DFT results

At the PET-MAD-S 1.6 (machine-learned potential) level, BiCdRbF<sub>6</sub> (space group No. 149) shows an elastic constant C44 of 10.82 GPa, a Poisson's ratio (Hill average) of 0.357, a longitudinal speed of sound in a polycrystal of 2.773 km/s, a transverse speed of sound in a polycrystal of 1.307 km/s and an elastic Debye temperature of 159.0 K.
At the PET-OMat-S (machine-learned potential) level, ordered W<sub>0.5</sub>Mo<sub>0.5</sub>Al<sub>5</sub> (space group No. 149) shows an elastic constant C44 of 111.0 GPa, a Poisson's ratio (Hill average) of 0.214, a longitudinal speed of sound in a polycrystal of 7.487 km/s, a transverse speed of sound in a polycrystal of 4.516 km/s and an elastic Debye temperature of 597.7 K.